compound  system  method  remark  result
Ta→Ru substitution (Ta in place of Ru) at the Σ3 (112)[1-10] symmetric tilt GB in CsCl-structure RuAl  preferred segregation site, areal solute density 1/0.87 nm⁻²  DFT (r2SCAN)  the host has moments that may be an artifact  distance from the Ta solute to the nearest Ru atom 2.45 Å; distance from the Ta solute to the nearest Al atom 2.67 Å; atoms-in-molecules (AIM) charge of the Ta solute atom 0.85 e; Ta solute Voronoi volume 14.7 Å3
reaction TaClBr4(g) + e⁻ → TaClBr3⁻(g) + Br(g)  -  PBE0-D3(BJ)//ωB97X-D3(BJ)  not checked against measurements  thermodynamic threshold (T = 0 K) 0.91 eV
N2O adsorbed on the amorphous HfO2 surface carrying 6.7 OH per square nanometre  molecular adsorption, coverage 0.84 nm⁻²  HSE06-D3//r2SCAN+rVV10  not checked against measurements; one small patch, and a learned potential made the glass  energy of adsorption, negative when adsorption is favorable -0.44 eV
gaseous Fe(NO)2  name: dinitrosyliron  PBE0-D3(BJ)//ωB97X-D3(BJ)  not checked against measurements; not a one-electron transition, so may not be a spectrum's first strong band  vertical ionization potential 9.51 eV
Zn(C2H5)2* + MoO2Br2* → Zn(C2H5)2Br* + MoO2Br* on Mo(110)  -  optB88-vdW//rev-vdW-DF2  the same calculation in rev-vdW-DF2 missed its lab check; no saddle, and the path may rise further; a reactant or product has no intact minimum  maximum energy along the proposed reaction path, relative to the separately adsorbed reactants 0.84 eV
TiCl4 adsorbed on GaN(10-10), with one F on each top Ga and one H on each top N  coverage 1.01 per nm², intact  ωB97M-V//r2SCAN+rVV10  not checked against measurements; at best metastable, as a reacted form is lower in r2SCAN+rVV10  energy of adsorption, negative when adsorption is favorable -1.15 eV
low-density amorphous InGaZnO4 (4.75 g/cm³)  O atom (bonded to 2 In and 2 Ga; 3.35 Å from the defect) at an O vacancy (charge 0; the missing O was bonded to 1 In, 1 Ga and 1 Zn; nearest metals In at 1.7 Å, Ga at 1.7 Å, Zn at 2.4 Å, Ga at 3.0 Å and Zn at 3.7 Å)  HSE06 on r2SCAN geometries  such values missed their lab check; a learned potential made the glass  oxygen-17 quadrupolar coupling C_Q 4.19 MHz
two-Si-backed N dangling-bond trap near the Si3N4-on-Si(001) interface  3.3 Å into the amorphous Si3N4 from interface 1, total charge 0, reaction: N-H + H′2 → N-H′ + HH′  RPBE + transition-state theory with a kT/h prefactor  one path at one site in one model; not checked against measurements  common logarithm of the forward rate coefficient in s⁻¹, with zero-point correction, at 125 °C -21.0; common logarithm of the forward rate coefficient in s⁻¹, with zero-point correction, at 400 °C -6.9; common logarithm of the zero-point-corrected back-reaction rate in s⁻¹ at 125 °C -25.0; common logarithm of the zero-point-corrected back-reaction rate in s⁻¹ at 400 °C -9.3